First-principles data

compound, symmetry, theory, result
MnBe12, "I4/mmm, #139", PBE, density of states within about 0.4 eV of the Fermi level 0.177 states/eV per atom; spin polarisation near the Fermi level -16.66 %; largest spin moment on one atom 1.769 μB
ordered CuS0.5Se0.5, "P3m1, #156", rev-vdW-DF2, lattice constant a 3.875 Å; lattice constant c 16.99 Å; density 5.369 g/cm³; mean distance to the nearest neighbour 2.291 Å; shortest distance from Se to its first shell of neighbours 2.277 Å; longest distance from Se to its first shell of neighbours 2.413 Å